DFT results

1. C12H20N2O in P21: r2SCAN+rVV10 conduction-band effective mass 7.70 m_e
2. MoCuCs2S4 in Fddd, #70: r2SCAN+rVV10 conduction-band effective mass 3.10 m_e
3. Au4KRbAs2 in I-4, #82: r2SCAN+rVV10 conduction-band effective mass 0.30 m_e
4. Mg3CdCl8 in R-3m: r2SCAN+rVV10 conduction-band effective mass 0.50 m_e
5. RbKMnCl6 in P312: r2SCAN+U+rVV10 conduction-band effective mass 8.90 m_e
6. Pb2As2O5 in P21/c: r2SCAN meta-GGA conduction-band effective mass 1.50 m_e
7. PuSr2RbBr8 in P2/m, #10: r2SCAN+rVV10 conduction-band effective mass 39.00 m_e
8. Fe2CrTi3(PO4)6 in P1: r2SCAN+U conduction-band effective mass 39.00 m_e
9. C6H16ClN in P31c, #159: r2SCAN+rVV10 conduction-band effective mass 3.80 m_e
10. Ca2GeS4 in Ama2: r2SCAN meta-GGA conduction-band effective mass 0.62 m_e
11. Na3InSb2 in P21/c: r2SCAN+rVV10 conduction-band effective mass 0.52 m_e
12. Ba6SeS5 in C2/m: r2SCAN+rVV10 conduction-band effective mass 0.44 m_e
13. BaPdP2O8 in C2/m, #12: r2SCAN meta-GGA conduction-band effective mass 1.90 m_e
14. PuH2Cl8 in P-1: r2SCAN+rVV10 conduction-band effective mass 14.00 m_e
15. ScAgNa2Cl6 in R3, #146: r2SCAN+rVV10 conduction-band effective mass 2.50 m_e
16. ZnMgAgF6 in C2/c, #15: r2SCAN meta-GGA conduction-band effective mass 22.00 m_e
17. PtCs2As2S6 in P-3, #147: r2SCAN+rVV10 conduction-band effective mass 0.92 m_e
18. LiAgCl4 in C2/c: r2SCAN+rVV10 conduction-band effective mass 1.40 m_e
19. BaCa2VF8 in P2/m: r2SCAN+U conduction-band effective mass 0.59 m_e
20. AuAsSe4 in P-1, #2: r2SCAN+rVV10 conduction-band effective mass 0.67 m_e
21. Ca2GeP2 in P2_1/c, #14: r2SCAN meta-GGA conduction-band effective mass 0.56 m_e
22. RhLiCs2Br6 in P-3m1, #164: r2SCAN+rVV10 conduction-band effective mass 1.50 m_e
23. Sr2Ru3O10 in P-1: r2SCAN meta-GGA conduction-band effective mass 4.60 m_e
24. Cr9In7S24 in Cm, #8: r2SCAN meta-GGA conduction-band effective mass 0.69 m_e
25. zinc metaarsenite in P4_2/mbc, #135: r2SCAN meta-GGA conduction-band effective mass 1.00 m_e
26. OsScRa2O6 in Fm-3m, #225: r2SCAN meta-GGA conduction-band effective mass 0.75 m_e
27. tribarium tungstate in R-3, #148: r2SCAN meta-GGA conduction-band effective mass 1.10 m_e
28. TmBa2O3F in P4/nmm, #129: r2SCAN meta-GGA conduction-band effective mass 0.73 m_e
29. IrY2O6 in P4_2/mnm, #136: r2SCAN meta-GGA conduction-band effective mass 2.70 m_e
30. U3FeNa4N8 in C2/m, #12: r2SCAN meta-GGA conduction-band effective mass 5.90 m_e
31. Ba4PaIr3O12 in R-3m: r2SCAN meta-GGA conduction-band effective mass 3.20 m_e
32. C10H8Cl2Fe in C2/c, #15: r2SCAN+rVV10 conduction-band effective mass 1.80 m_e